Computed values

Calculations on hexagonal WC [P6̄m2, hexagonal] (+2.4% uniaxial strain along [0001], other dimensions held) with optPBE-vdW yield a lowest optical phonon frequency at Γ (imaginary shown as negative) of 498.7 cm^-1.

Calculations on Ir₃Zn [P4/mmm, tetragonal] with r2SCAN meta-GGA yield an intrinsic resistivity at 300 K of 8.5 μΩ·cm.

With r2SCAN meta-GGA, we obtain for MgNi₃Ag₂ [P3̄m1, trigonal] a lowest optical phonon frequency at Γ (imaginary shown as negative) of 94.86 cm^-1.

With GFN1-xTB (tight binding), we obtain for 4H-Ge (+1.2% biaxial strain in the (11-20) plane) an energy relative to the unstrained structure of 2.715 meV atom⁻¹ and a mean in-plane stress σ∥ (positive = tensile) of 1.500 GPa.

Calculations on Pb2AlNbO6 [Fm-3m] with r2SCAN meta-GGA (remark: doubtful) yield an electron effective mass of 0.67 m_e.

With rVV10, we obtain for LuSbBr6 [C2] a direction-averaged hole mass mh (harmonic mean) of 1.512 m_e, a G_VRH of 7.03 GPa, an E_VRH of 18.12 GPa and a Voigt-Reuss-Hill Poisson ratio ν_VRH of 0.290.

With GLLB-SC, we obtain for GaAl₂As₃ [I4̄m2, tetragonal] (-1.2% biaxial strain in the (110) plane) a calculated Eg^dir of 2.168 eV.

Calculations on CaNi₄GeP₂ [P4/mmm, tetragonal] with MS-B86bl yield a heat of formation of -0.57 eV per atom.

Calculations on Ca4Sn2SeS7 [Pm] with r2SCAN+SOC yield an atomic volume of 23.3 A^3/atom.

With r2SCAN meta-GGA, we obtain for ScInAl₂N₄ [C2/m, monoclinic] (at 6 GPa) (remark: without LO-TO splitting) a top zone-centre optical mode of 697 cm^-1.

Calculations on Sb₂O₂Se [I4/mmm, tetragonal] with SevenNet-0 (machine-learned potential) yield a heat of formation of -0.89 eV per atom.

Calculations on Ba2Cu2STeSe [Cm] (+2% biaxial strain in the (001) plane, other dimensions held) with r2SCAN meta-GGA yield an energy relative to the unstrained structure of 6.707 meV atom⁻¹ and a mean in-plane stress σ∥ (positive = tensile) of 1.956 GPa.